First-principles data

Task: estimate the BLYP result for In3S4 in Fd-3m (+1% uniaxial strain along [001]).
Answer: electronic DOS in a window of about ±0.4 eV centered on the Fermi energy 0.337 states/eV per atom

Q: What does DFT (LDA) give for W<sub>2</sub>TaHfSi<sub>4</sub>C<sub>8</sub> in Cm?
A: The electronic DOS in a window of about ±0.4 eV centered on the Fermi energy is 0.331 states/eV per atom.

Task: estimate the rVV10 result for the tungsten molybdenum titanium selenide WMo<sub>2</sub>TiSe<sub>8</sub> in P3m1 (+2.4% uniaxial deformation along [11-20]).
Answer: electronic DOS in a window of about ±0.4 eV centered on the Fermi energy 0.198 states/eV per atom, strain energy 4.907 meV per atom and uniaxial stress (tension positive) 2.959 GPa

Q: What does rev-vdW-DF2 give for W<sub>2</sub>ZrHfC<sub>2</sub>N<sub>2</sub> in C2/m?
A: The electronic DOS in a window of about ±0.4 eV centered on the Fermi energy is 0.420 states/eV per atom.

Task: estimate the DFT-PBEsol result for Mo<sub>2</sub>As<sub>2</sub>P in Cm.
Answer: electronic DOS in a window of about ±0.4 eV centered on the Fermi energy 0.276 states/eV per atom and relative energy taking the Imm2 atomic ordering with 30% unlike-species pairs as zero -29.75 meV per atom

Task: estimate the DFT (r2SCAN) result for the barium lanthanum yttrium selenide Ba<sub>8</sub>LaYSe<sub>10</sub> in P4.
Answer: electronic DOS in a window of about ±0.4 eV centered on the Fermi energy 0.305 states/eV per atom

Q: What does DFT (r2SCAN) give for the titanium selenide Ti<sub>3</sub>Se<sub>5</sub> in C2/c (remark: doubtful: the average over energy may be far from the value at the Fermi level itself, and can even change the other way)?
A: The electronic DOS in a window of about ±0.4 eV centered on the Fermi energy is 0.676 states/eV per atom.

Task: estimate the BEEF-vdW result for Cu5AuAg2In6Sn2 in Fmm2 (+2.4% biaxial strain in the (010) plane).
Answer: electronic DOS in a window of about ±0.4 eV centered on the Fermi energy 0.320 states/eV per atom

Task: estimate the hybrid DFT (HSE06) result for PbSi<sub>7</sub>C<sub>3</sub>Ge<sub>5</sub> in R3m (external pressure of 12 GPa).
Answer: electronic DOS in a window of about ±0.4 eV centered on the Fermi energy 0.073 states/eV per atom

Q: What does DFT (r2SCAN) give for TiRh<sub>6</sub>Al<sub>5</sub> intermetallic in Cmmm?
A: The electronic DOS in a window of about ±0.4 eV centered on the Fermi energy is 0.453 states/eV per atom.

Task: estimate the r2SCAN+rVV10 result for the vanadium molybdenum platinum selenide VMo<sub>2</sub>PtSe<sub>8</sub> in P2/m.
Answer: electronic DOS in a window of about ±0.4 eV centered on the Fermi energy 0.477 states/eV per atom, spin polarization around the Fermi energy 26.97 % and maximum atom-resolved spin moment 1.599 μB

Task: estimate the hybrid DFT (HSE06) result for MoAu<sub>5</sub> intermetallic in P2/m (-0.8% (001) biaxial strain).
Answer: electronic DOS in a window of about ±0.4 eV centered on the Fermi energy 0.328 states/eV per atom and maximum atom-resolved spin moment 2.741 μB

Task: estimate the DFT-PBEsol result for L12 InNi<sub>3</sub> (↑↓↑↓ spin stacking of (111) planes).
Answer: electronic DOS in a window of about ±0.4 eV centered on the Fermi energy 1.305 states/eV per atom, maximum atom-resolved spin moment 0.000 μB and total energy relative to the FM-initialised calculation 5.89 meV per Ni atom

Q: What does DFT (LDA) give for the magnesium molybdenum nitride MgMoN<sub>2</sub> in P-6m2?
A: The electronic DOS in a window of about ±0.4 eV centered on the Fermi energy is 0.391 states/eV per atom.

Q: What does hybrid DFT (HSE06) give for the lead manganese bismuth oxide Pb<sub>3</sub>MnBi<sub>2</sub>O<sub>9</sub> in P-3m1?
A: The electronic DOS in a window of about ±0.4 eV centered on the Fermi energy is 0.071 states/eV per atom, the spin polarization around the Fermi energy is 10.10 % and the maximum atom-resolved spin moment is 3.089 μB.

Q: What does DFT (LDA) give for NTe in Cmcm (starting from the Cmcm structure)?
A: The electronic DOS in a window of about ±0.4 eV centered on the Fermi energy is 0.236 states/eV per atom, the Hill shear modulus is 19.18 GPa, the Hill-averaged Young's modulus is 50.92 GPa and the Poisson's ratio (Hill) is 0.328.

Q: What does rVV10 give for MoVTaZrS<sub>8</sub> in Pmm2?
A: The electronic DOS in a window of about ±0.4 eV centered on the Fermi energy is 0.479 states/eV per atom, the spin polarization around the Fermi energy is 26.42 % and the maximum atom-resolved spin moment is 0.861 μB.

Q: What does hybrid DFT (HSE06) give for the scandium silicide Sc<sub>3</sub>Si in Pm-3m?
A: The electronic DOS in a window of about ±0.4 eV centered on the Fermi energy is 1.252 states/eV per atom.

Task: estimate the vdW-DF-C09 result for MnAl<sub>12</sub> intermetallic in Im-3 (+1.5% uniaxial deformation along [111]).
Answer: electronic DOS in a window of about ±0.4 eV centered on the Fermi energy 0.298 states/eV per atom

Q: What does DFT-PBEsol give for the nickel gallium selenide NiGaSe<sub>2</sub> in Pmn2<sub>1</sub>?
A: The electronic DOS in a window of about ±0.4 eV centered on the Fermi energy is 0.588 states/eV per atom and the total-energy difference E − E(ordered I-42d) is 19.64 meV per atom.

Task: estimate the AM05 result for the barium iron cobalt carbide Ba<sub>6</sub>FeCoC<sub>8</sub> in P-1.
Answer: electronic DOS in a window of about ±0.4 eV centered on the Fermi energy 0.478 states/eV per atom, spin polarization around the Fermi energy -28.38 % and maximum atom-resolved spin moment 1.496 μB

Task: estimate the DFT (LDA) result for MoVS<sub>3</sub>Se in P3m1.
Answer: electronic DOS in a window of about ±0.4 eV centered on the Fermi energy 0.383 states/eV per atom, spin polarization around the Fermi energy -11.39 % and maximum atom-resolved spin moment 0.583 μB

Q: What does DFT-PBEsol give for the barium strontium rhodium oxide Ba<sub>3</sub>SrRh<sub>2</sub>O<sub>8</sub> in P-3m1?
A: The electronic DOS in a window of about ±0.4 eV centered on the Fermi energy is 0.413 states/eV per atom, the spin polarization around the Fermi energy is 11.67 % and the maximum atom-resolved spin moment is 0.379 μB.

Q: What does DFT-PBEsol give for the titanium vanadium niobium oxide TiV<sub>2</sub>NbO<sub>8</sub> in P2/m (external pressure of 7.5 GPa)?
A: The electronic DOS in a window of about ±0.4 eV centered on the Fermi energy is 0.502 states/eV per atom, the spin polarization around the Fermi energy is 80.95 % and the maximum atom-resolved spin moment is 1.193 μB.

Task: estimate the MS-PBEl result for Ti3O in R32 (at 4 GPa).
Answer: electronic DOS in a window of about ±0.4 eV centered on the Fermi energy 0.667 states/eV per atom

Q: What does r2SCAN+SOC give for In<sub>7</sub>Pb<sub>5</sub> intermetallic in Pmm2 (under biaxial strain of +2.25% in the (001) plane, other dimensions fixed)?
A: The electronic DOS in a window of about ±0.4 eV centered on the Fermi energy is 0.466 states/eV per atom and the half-trace of the in-plane stress tensor (compression negative) is 1.742 GPa.

Task: estimate the vdW-DF-C09 result for the copper cadmium tin selenide Cu<sub>2</sub>CdSnSe<sub>4</sub> in Pmm2.
Answer: electronic DOS in a window of about ±0.4 eV centered on the Fermi energy 0.185 states/eV per atom

Q: What does hybrid DFT (HSE06) give for the hafnium titanium silicide HfTi<sub>2</sub>Si<sub>3</sub> in C2/c?
A: The electronic DOS in a window of about ±0.4 eV centered on the Fermi energy is 0.304 states/eV per atom.

Q: What does DFT (r2SCAN) give for Ba4NiAgO8 in Cmmm (+2% uniaxial strain along [100])?
A: The electronic DOS in a window of about ±0.4 eV centered on the Fermi energy is 0.614 states/eV per atom, the spin polarization around the Fermi energy is -26.62 %, the maximum atom-resolved spin moment is 0.268 μB, the strain energy is 1.790 meV per atom and the uniaxial stress (tension positive) is 2.490 GPa.

Task: estimate the DFT-PBEsol result for Co2BiSbO8 in Immm.
Answer: electronic DOS in a window of about ±0.4 eV centered on the Fermi energy 0.515 states/eV per atom

Task: estimate the DFT-PBEsol result for MnPt7 in I4/mmm.
Answer: electronic DOS in a window of about ±0.4 eV centered on the Fermi energy 1.129 states/eV per atom and maximum atom-resolved spin moment 3.826 μB

Task: estimate the DFT (r2SCAN) result for IrCoNi<sub>2</sub>Al<sub>4</sub> intermetallic in Fmmm.
Answer: electronic DOS in a window of about ±0.4 eV centered on the Fermi energy 0.471 states/eV per atom and total-energy difference E − E(ordered Pmm2) 3.629 meV per atom